Calculated properties

Crystal & Space group & System & Functional & Remark & Result \\
\hline
CoSi2 & Fm-3m & Ca on Si's site & optB86b-vdW on r²SCAN geometries & not checked against measurements & solution energy (against bulk Ca and bulk Si) 2.54 eV \\
MeOH adsorbed on GaN(10-10), with one F on each top Ga and one H on each top N & - & associative (non-dissociative) adsorption at 1.01 nm⁻² & r²SCAN+rVV10 & not checked against measurements & adsorption energy (negative if bound) -0.84 eV \\
reaction Ru(EtCp)2* → Ru(cyclo[C(CH2CH3)CCHCHCH])(EtCp)* + H* on Ru(10-15) precovered with 5.9 CO per nm² & - & A = 1.69 nm² & harmonic transition-state theory on RPBE//rev-vdW-DF2 & the barrier may be too low, as DFT didn't follow the whole path; any barrier to entering the layer is left out; may be too fast, as any rise to the separated fragments isn't counted & log10 of the reaction probability per collision from the gas (300 °C, if the layer doesn't block it) -13.3 \\
amorphous In-Ga-Zn-O (In:Ga:Zn = 2:1:3) & - & O atom (bonded to 2 In and 2 Zn; 2.80 Å from the defect) at an O vacancy (charge 0; the missing O was bonded to 2 In, 1 Ga and 1 Zn; nearest metals In at 2.3 Å, In at 2.4 Å, Zn at 2.5 Å, Ga at 3.0 Å and Zn at 3.2 Å) & HSE06 on r²SCAN geometries & such values missed their lab check; a learned potential made the glass & quadrupole coupling C_Q of ¹⁷O 2.92 MHz \\
bare, unpassivated (-111) surface of the monoclinic polymorph of ZrO$_2$ & - & surface O atom (bonded to 2 Zr, and to S of the adsorbate; 0.2 Å above the adsorbate-free surface's top heavy atom) beside reacted SOCl2 (split into ClOS (on O and Zr) and Cl (on Zr)), 0.75 nm⁻² coverage & r²SCAN on r²SCAN+rVV10 geometries & other products may be lower & Bader charge of O (ground state) -1.35 e; Bader charge of O (with the core hole, counting its charge) -0.81 e \\
reaction Ir(hfac)(CO)2* → Ir(CO)2* + hfac* on Ir(111) precovered with 7.4 Si per nm² & - & 1.61 nm² cell, hfac: hexafluoroacetylacetonate & rev-vdW-DF2 & this method missed its lab check on clean surfaces' barriers; only an estimate, as no saddle converged & energy of the transition state relative to the gas-phase reactant -2.02 eV \\
interstitial H in amorphous In-Ga-Zn oxide (In:Ga:Zn = 4:1:1) & - & 174-atom sample no. 1 & r²SCAN + transition-state theory & a learned potential made the glass; the activation energy is too high, to judge by measurements & log10 of the diffusivity's Arrhenius prefactor in cm²/s (charge +1, 100 to 400 °C) -0.9 \\
(2×1)-reconstructed Ge(100) surface with one Ge–SH and one Ge–H per dimer, all Ge–SH on the same side of the row & - & surface S atom (bonded to H and Ge, and to Al of the adsorbate; 0.2 Å below the adsorbate-free surface's top heavy atom) beside the adsorbed product of the step S-H* + AlMe3 → S-AlMe2* + CH4, 0.78 nm⁻² coverage & HSE06 ΔSCF on r²SCAN+rVV10 geometries & its lab check passed, but had no case like this; the product may have lower forms & core-level S 2p3/2 binding energy (from the vacuum level of the adsorbate-free surface, calibrated to one measured line) 168.01 eV \\
monoclinic HfO2 & P21/c & Sr on Hf's site next to interstitial H, in its lowest form at each charge & r²SCAN & the pair may not be bound; not checked against measurements & lowest principal value of the elastic dipole (positive if it expands the crystal) (charge -3, Fermi level at the valence band top) 17.8 eV; middle principal value of the elastic dipole (positive if it expands the crystal) (charge -3, Fermi level at the valence band top) 19.4 eV; highest principal value of the elastic dipole (positive if it expands the crystal) (charge -3, Fermi level at the valence band top) 31.0 eV \\
Hf(NH$_2$)I$_3$* dissociation into HfI$_3$* and NH$_2$* on the Hf/N-terminated HfN(100) surface & - & - & harmonic transition-state theory on optB88-vdW//rev-vdW-DF2 & the same calculation in rev-vdW-DF2 missed its lab check on barriers & log10 of the forward rate constant in s⁻¹ (200 °C) -1.8; log10 of the forward rate constant in s⁻¹ (300 °C) 0.8; log10 of the forward rate constant in s⁻¹ (400 °C) 2.6; log10 of the backward rate constant in s⁻¹ (300 °C, per site at unit coverages) 11.7 \\
RhCp(CO)2 + CH$_3$SH → Rh(CH$_3$S)(CO)$_2$ + CpH (gas phase) & - & - & ωB97X-D3(BJ) & - & Rh-C distance (reacting bond in the first reactant) 2.23 Å; Rh-C Mayer bond order (reacting bond in the first reactant) 1.68; Hirshfeld charge on the Rh in the first reactant 0.21 e; H-S distance (reacting bond in the second reactant) 1.34 Å; H-S Mayer bond order (reacting bond in the second reactant) 0.98 \\
the reactant complex of the gas-phase ligand exchange RhCl(PF3)2 + SiH(CH3)3 → RhH(PF3)2 + SiCl(CH3)3 & - & singlet & ωB97X-D3(BJ) & - & Rh-Cl distance (bond that the reaction breaks) 2.33 Å; Rh-Cl Mayer bond order (bond that the reaction breaks) 0.74; Si-H distance (bond that the reaction breaks) 1.61 Å; Si-H Mayer bond order (bond that the reaction breaks) 0.53; Rh-H distance (bond that the reaction forms) 1.70 Å; Rh-H Mayer bond order (bond that the reaction forms) 0.41 \\
amorphous In-Ga-Zn-O (In:Ga:Zn = 10:1:1) & - & Zn atom (bonded to 4 O; to 5 O without the defect; 2.50 Å from the defect) at an O vacancy with one H 2.5 Å away (charge -1; as H on metal; the missing O was bonded to 2 In and 1 Ga; the metals nearest to the vacant site are In at 1.4 Å, Ga at 1.6 Å, In at 2.2 Å, In at 3.2 Å and In at 3.5 Å) & LAK on r²SCAN geometries & such values missed their lab check; a learned potential made the glass; metals trap two of the electrons, and in HSE06 such forms are almost never as stable as charge +1 & quadrupole coupling C_Q of ⁶⁷Zn 34.7 MHz \\
W(110)-(2×1)-O (θ = 1/2, 3-fold hollow sites) & - & O atom (bonded to 3 W of the surface) of reacted HCOOH (split into CH2O (on W) and O (on W)), 0.88 nm⁻² coverage & r²SCAN on r²SCAN+rVV10 geometries & other products may be lower & Bader charge of O (ground state) -1.09 e; Bader charge of O (with the core hole, counting its charge) -0.75 e; adsorbate's gain of Bader electrons with the core hole (which overstates the charge transfer) 0.67 \\
amorphous Al$_2$O$_3$ surface with F at an areal density of 7.2 atoms/nm² & - & intact adsorbed Cl2, 0.90 nm⁻² coverage & r²SCAN on r²SCAN+rVV10 geometries & one small patch, and a learned potential made the glass; the surface is metastable, as it has a lower form & shift of the vacuum level by the adsorbate (relative to the adsorbate-free surface) -0.28 eV \\
W solute at the Σ9 (221)[1-10] STGB in bcc Mo & - & taking the place of molybdenum atoms, 3.36 solute atoms per square nanometre & r²SCAN & the solute's site lies off the boundary plane & shortest W-Mo distance 2.72 Å; Bader charge of the W solute -0.15 e; expansion normal to the boundary, relative to the clean one 0.00 Å \\
β-Si$_3$N$_4$(0001) with surface densities of 6.0 NH$_2$/nm² and 6.0 NH/nm² & - & etch step (*N)2(*NH)SiF + HF(g) → (*N)2SiF2···*NH2 (HF adding across the Si-N back bond (to *NH)), cell area 1.50 nm² & transition-state theory on HSE06-D3(BJ)//r²SCAN+rVV10 & r2SCAN+rVV10 missed its lab check on barriers & log10 of the rate of crossing the barrier in s⁻¹ (from the gas at 1 Torr, per free site, 250 °C) -5.6; log10 of the rate of crossing the barrier in s⁻¹ (from the gas at 1 Torr, per free site, 600 °C) -2.4; log10 of the rate constant of crossing the barrier in s⁻¹ (from the adsorbed state, 25 °C) -13.1; log10 of the rate constant of crossing the barrier in s⁻¹ (from the adsorbed state, 250 °C) -2.1; log10 of the rate constant of crossing the barrier in s⁻¹ (from the adsorbed state, 600 °C) 3.7 \\
near-interface Ga_Al in an a-Al$_2$O$_3$/a-In$_3$GaZn$_2$O$_8$ stack & - & 2.3 Å into the amorphous Al2O3 from interface 2, at a site bonded to 4 O, Fermi level at the VBM of amorphous In3GaZn2O8, against α-Ga and fcc Al & HSE06 & one site in one model; a hybrid's energy for a metal is a doubtful reference; not checked against measurements & formation energy (charge 0) 3.04 eV \\
amorphous In-Ga-Zn oxide (In:Ga:Zn = 2:3:1) & - & Ga atom (bonded to 5 O at 1.84 to 2.34 Å), defect-free, quenched sample 3 & r²SCAN & such values missed their lab check; a learned potential made the glass & quadrupole coupling C_Q of ⁷¹Ga -5.8 MHz; field-gradient asymmetry η 0.29 \\
GaSb & F-43m & O on Sb's site at the Ga core of the 90° Shockley partial, Burgers vector 1/6⟨112⟩, line along ⟨110⟩, glide plane (111), core structure: glide set, with the double-period reconstruction, one defect per 17.3 Å of line & r²SCAN & not checked against measurements; includes the potential of a charged line, which depends on the cell & transition level above the bulk valence band (+1/-1, at the core) 0.21 eV \\
one Ir adatom on strained Ag(111) (ε$_{xx}$ = ε$_{yy}$ = +1.5%) & - & - & r²SCAN+rVV10 & the saddle is unconfirmed; functionals disagree on its spin & distance to the nearest Ag atom (at the easiest hop's saddle) 2.58 Å; height above the clean surface's outermost atom (at the easiest hop's saddle) 1.83 Å; Bader charge (at the easiest hop's saddle) -0.27 e; magnitude of its Hirshfeld spin moment (at the easiest hop's saddle) 1.62 μB \\
(101) surface of α-cristobalite SiO$_2$ with 4.9 Q³ silanols/nm² & - & gain peak (mostly the O-H stretch of OH bonded to Si) in the infrared difference spectrum (after less before, reacting groups only, field normal to the surface, 20 cm-1 line width) of the step O-SiMe3* + MoO2Cl2 → O-MoO2Cl* + SiMe3Cl (earlier: SiMe3(NMe2) binds at O-H and loses NMe2 as HNMe2), simulation cell of 1.6 nm² & r²SCAN+rVV10 & such values missed their lab check in r2SCAN+rVV10; the product may have lower forms & harmonic wavenumber 3835 cm-1 \\
gaseous PhNO2 & - & name: nitrobenzene & G0W0@ωB97X-D3(BJ)//ωB97X-D3(BJ) & - & binding energy of occupied level 13 (counted from the highest, with levels of like energy grouped) 18.8 eV; binding energy of occupied level 14 (counted from the highest, with levels of like energy grouped) 19.7 eV \\
bare Nb(110) following fluorine adsorption, 26.1 × 10¹⁴ cm⁻² F added & - & reaction HF(g) → F(surface) + 1/2 H2(g), cell area 0.92 nm² & RPBE//r²SCAN+rVV10 & r2SCAN+rVV10 missed its lab check; a rebuilt layer, which a real surface needn't reach & mean reaction energy (from zero up to this coverage) -1.15 eV \\